At the PBEsol on HSE06 geometries level, Na on Mg's site next to Ti on Mg's site in MgO (Fm-3m) (charge -1, spin 1, about C2v symmetry, nucleus: O with 4 Mg at 2.01 to 2.10 Å, 1 Ti at 2.13 Å and 1 Na at 2.23 Å, 2.13 Å from the atom with the most spin, mean of 2 alike) shows an isotropic ¹⁷O hyperfine coupling a of 1.75 MHz, an axial ¹⁷O hyperfine coupling b (A∥ = a + 2b) of -2.28 MHz, a quadrupole coupling eQVzz/h of ¹⁷O of 0.71 MHz and a net spin on the atom (in its Voronoi cell) of 0.035 electrons.
At the PBEsol on HSE06 geometries level, Al_Ge in α-quartz GeO2 (charge 0, spin 1/2, about C1 symmetry, nucleus: O with 1 Ge at 1.82 Å and 1 Al at 1.87 Å, with the most spin) (remark: HSE06, which gave the structure, may spread the hole too far) shows an isotropic ¹⁷O hyperfine coupling a of -19.0 MHz, an axial ¹⁷O hyperfine coupling b (A∥ = a + 2b) of -79.9 MHz, a quadrupole coupling eQVzz/h of ¹⁷O of -6.27 MHz and a net spin on the atom (in its Voronoi cell) of 0.543 electrons.
According to r2SCAN on HSE06 geometries, the N_O–F_O center in cubic Y2O3 (Ia-3) (charge -1, spin 1/2, about C1 symmetry, nucleus: O with 4 Y at 2.21 to 2.30 Å, 4.56 Å from the atom with the most spin) (remark: this charge is never the stable one; in a test radical the isotropic part was over 25% off the all-electron value) has an isotropic ¹⁷O hyperfine coupling a of -17.8 MHz and an axial ¹⁷O hyperfine coupling b (A∥ = a + 2b) of -3.91 MHz.
According to r2SCAN on HSE06 geometries, Ni on Zr's site in monoclinic ZrO2 (P21/c) (charge +2, spin 1, about C1 symmetry, nucleus: O with 3 Zr at 2.15 to 2.23 Å, 2.57 Å from the atom with the most spin) (remark: a lower, rearranged state exists; in a test radical the isotropic part was over 25% off the all-electron value) has an isotropic ¹⁷O hyperfine coupling a of -44.9 MHz and an axial ¹⁷O hyperfine coupling b (A∥ = a + 2b) of -54.9 MHz.
At the DFT-HSE06 level, the Li_i–Zr_Si center in low quartz (SiO2) (charge 0, spin 1/2, about C2 symmetry, nucleus: O with 1 Si at 1.58 Å, 1 Li at 1.82 Å and 1 Zr at 2.08 Å, 2.08 Å from the atom with the most spin, mean of 2 alike) shows an isotropic ¹⁷O hyperfine coupling a of -5.95 MHz, an axial ¹⁷O hyperfine coupling b (A∥ = a + 2b) of -4.40 MHz, a quadrupole coupling eQVzz/h of ¹⁷O of -2.91 MHz, a field-gradient asymmetry η of 0.45, a net spin on the atom (in its Voronoi cell) of 0.060 electrons and a net s spin on the atom (in its PAW sphere) of 0.001 electrons.
According to DD-PBE0 on HSE06 geometries, the H_i–Ga_Hf center in ZrHfO4 (Pc) (polar orthorhombic phase, Hf and Zr in alternate (001) planes, charge +1, spin 1/2, about C1 symmetry, nucleus: O with 2 Hf at 2.05 to 2.12 Å and 1 Zr at 2.16 Å, 4.86 Å from the atom with the most spin) (remark: a lower, rearranged state exists) has an isotropic ¹⁷O hyperfine coupling a of -3.63 MHz, an axial ¹⁷O hyperfine coupling b (A∥ = a + 2b) of -4.15 MHz, a quadrupole coupling eQVzz/h of ¹⁷O of 1.16 MHz and a net spin on the atom (in its Voronoi cell) of 0.023 electrons.
According to r2SCAN on HSE06 geometries, the Ge_Ga–Fe_Ga center in β-Ga2O3 (charge +1, spin 5/2, on the Ga site with 4 O at a mean 1.84 Å and the Ga site with 6 O at a mean 2.00 Å, about C1 symmetry, nucleus: O with 3 Ga at 1.87 to 2.09 Å and 1 Fe at 2.05 Å, 2.05 Å from the atom with the most spin) (remark: in a test radical the isotropic part was over 25% off the all-electron value) has an isotropic ¹⁷O hyperfine coupling a of -11.4 MHz and an axial ¹⁷O hyperfine coupling b (A∥ = a + 2b) of -3.01 MHz.
At the DFT-HSE06 level, the H_i–P_Si center in zircon-type ZrSiO4 (charge -1, spin 1/2, about C1 symmetry, nucleus: O with 1 Si at 1.61 Å and 2 Zr at 2.19 to 2.20 Å, 2.2 Å from the atom with the most spin) (remark: this charge is never the stable one) shows an isotropic ¹⁷O hyperfine coupling a of 5.94 MHz, an axial ¹⁷O hyperfine coupling b (A∥ = a + 2b) of -1.86 MHz, a net spin on the atom (in its Voronoi cell) of 0.040 electrons, a net s spin on the atom (in its PAW sphere) of -0.001 electrons and a net p spin on the atom (in its PAW sphere) of 0.002 electrons.
According to DD-PBE0 on HSE06 geometries, the La_Al–F_O center in alpha-Al2O3 (R-3c) (charge 0, spin 1/2, about C1 symmetry, nucleus: O with 4 Al at 1.87 to 2.01 Å, 2.01 Å from the atom with the most spin) (remark: this charge is never the stable one) has an isotropic ¹⁷O hyperfine coupling a of -45.2 MHz, an axial ¹⁷O hyperfine coupling b (A∥ = a + 2b) of -4.48 MHz, a quadrupole coupling eQVzz/h of ¹⁷O of 2.32 MHz and a net spin on the atom (in its Voronoi cell) of 0.033 electrons.
According to DFT-HSE06, the Ta_Hf–Al_Hf center in ferroelectric orthorhombic HfO2 (charge +1, spin 1/2, about C1 symmetry, nucleus: O with 3 Hf at 2.02 to 2.22 Å, 2.68 Å from the atom with the most spin) (remark: the electron may be partly the host's own) has an isotropic ¹⁷O hyperfine coupling a of -10.8 MHz, an axial ¹⁷O hyperfine coupling b (A∥ = a + 2b) of -9.17 MHz, a quadrupole coupling eQVzz/h of ¹⁷O of 1.90 MHz, a field-gradient asymmetry η of 0.44, a net spin on the atom (in its Voronoi cell) of 0.051 electrons and a net s spin on the atom (in its PAW sphere) of 0.002 electrons.
According to DFT-HSE06, the Sr_La–N_O center in A-La2O3 (charge +3, spin 1/2, on the O site with 4 La at a mean 2.39 Å, about C1 symmetry, nucleus: O with 1 N at 1.35 Å, 1 Sr at 2.45 Å and 3 La at 2.52 to 3.26 Å, 1.35 Å from the atom with the most spin, mean of 2 alike) has an isotropic ¹⁷O hyperfine coupling a of -21.6 MHz, an axial ¹⁷O hyperfine coupling b (A∥ = a + 2b) of -34.3 MHz, a quadrupole coupling eQVzz/h of ¹⁷O of -12.3 MHz, a field-gradient asymmetry η of 0.34, a net spin on the atom (in its Voronoi cell) of 0.187 electrons and a net s spin on the atom (in its PAW sphere) of 0.003 electrons.
At the DD-PBE0 on HSE06 geometries level, the v_Zn–W_In center in ZnGaInO4 (P2/m) (Ga and Zn ordered in rows, charge 0, spin 1/2, on the In site with 6 O at a mean 2.19 Å, about C1 symmetry, nucleus: O with 1 Ga at 1.92 Å, 2 In at 2.16 to 2.19 Å and 1 W at 2.60 Å, 2.6 Å from the atom with the most spin) (remark: sensitive to the k-mesh; rough, as it's sensitive to the k-mesh) shows an isotropic ¹⁷O hyperfine coupling a of -17.1 MHz and an axial ¹⁷O hyperfine coupling b (A∥ = a + 2b) of -1.47 MHz.